First-principles data

* CoFe3 (#71): MEAM (force field) Hill-averaged shear modulus G_H 79.21 GPa, Young's modulus E in the Hill approximation 209.5 GPa, Voigt-Reuss-Hill Poisson ratio ν_VRH 0.322, longitudinal acoustic velocity (polycrystalline average) 6.116 km/s, transverse acoustic velocity v_T in polycrystalline form 3.132 km/s, θ_D from elastic constants 460.9 K
* Cs2NaP (#194): SevenNet-0 (machine-learned potential) Hill-averaged shear modulus G_H 7.18 GPa, Young's modulus E in the Hill approximation 18.81 GPa, C11 22.35 GPa, C12 11.68 GPa, C13 13.33 GPa, C33 29.45 GPa
* LuMg3N3O3Y2 (#12), on the lattice of Mg3LuSc2N3O3: SevenNet-0 (machine-learned potential) Hill-averaged shear modulus G_H 82.77 GPa, Young's modulus E in the Hill approximation 220.6 GPa, Voigt-Reuss-Hill Poisson ratio ν_VRH 0.332, longitudinal acoustic velocity (polycrystalline average) 7.232 km/s, transverse acoustic velocity v_T in polycrystalline form 3.624 km/s, θ_D from elastic constants 538.9 K
* AgTi (#221): PET-OMat-S (machine-learned potential) Hill-averaged shear modulus G_H 24.30 GPa, Young's modulus E in the Hill approximation 67.65 GPa, total-energy difference E − E_P4/mmm 54.44 meV atom⁻¹, Voigt-Reuss-Hill Poisson ratio ν_VRH 0.392
* PdTa3 (#65): EAM (force field) (remark: doubtful: it relaxed to a cell whose proportions differ from the given one's by over 8%) Hill-averaged shear modulus G_H 53.15 GPa, Young's modulus E in the Hill approximation 144.9 GPa, Voigt-Reuss-Hill Poisson ratio ν_VRH 0.363, longitudinal acoustic velocity (polycrystalline average) 4.018 km/s, transverse acoustic velocity v_T in polycrystalline form 1.865 km/s, θ_D from elastic constants 240.2 K
* Ag12Ga3Sn (#123): PET-OMat-S (machine-learned potential) Hill-averaged shear modulus G_H 15.24 GPa, Young's modulus E in the Hill approximation 42.92 GPa, C11 93.05 GPa, C12 64.64 GPa, C13 75.14 GPa, C33 83.40 GPa
* Nb2O8VW (#65): DFT-PBEsol (remark: not the ground state; doubtful) Hill-averaged shear modulus G_H 102.4 GPa, Young's modulus E in the Hill approximation 269.6 GPa, Voigt-Reuss-Hill Poisson ratio ν_VRH 0.317, longitudinal acoustic velocity (polycrystalline average) 7.463 km/s, transverse acoustic velocity v_T in polycrystalline form 3.866 km/s, θ_D from elastic constants 577.8 K
* Cr8Hf2TaW (#115): MACE-MPA-0 (machine-learned potential) Hill-averaged shear modulus G_H 68.68 GPa, Young's modulus E in the Hill approximation 184.4 GPa, C11 294.9 GPa, C12 134.4 GPa, C13 157.6 GPa, C33 272.3 GPa
* AgCoRuV (#47): PET-OMat-S (machine-learned potential) Hill-averaged shear modulus G_H 96.66 GPa, Young's modulus E in the Hill approximation 246.4 GPa, Voigt-Reuss-Hill Poisson ratio ν_VRH 0.274, longitudinal acoustic velocity (polycrystalline average) 5.653 km/s, transverse acoustic velocity v_T in polycrystalline form 3.152 km/s, θ_D from elastic constants 437.7 K
* AlB2-type vanadium diboride: PET-OMat-S (machine-learned potential) Hill-averaged shear modulus G_H 232.6 GPa, Young's modulus E in the Hill approximation 544.4 GPa, C11 659.2 GPa, C12 117.4 GPa, C13 117.2 GPa, C33 478.9 GPa [measured: Young's modulus 510 GPa]
* BaRh3Pb2 (P6/mmm): PET-OMAD-S (machine-learned potential) Hill-averaged shear modulus G_H 50.63 GPa, Young's modulus E in the Hill approximation 130.1 GPa, C11 143.7 GPa, C12 52.64 GPa, C13 83.07 GPa, C33 221.0 GPa
* BaIPb (#166): SevenNet-0+D3(BJ) (machine-learned potential) Hill-averaged shear modulus G_H 7.28 GPa, Young's modulus E in the Hill approximation 18.93 GPa, C11 45.08 GPa, C12 26.79 GPa, C13 7.11 GPa, C33 11.76 GPa